r2SCAN meta-GGA run on Mn2Fe3Al4 (P1) finished: E_form = -0.23 eV atom⁻¹
r2SCAN meta-GGA run on NaPbF3 (Pnma) finished: E_form = -2.70 eV atom⁻¹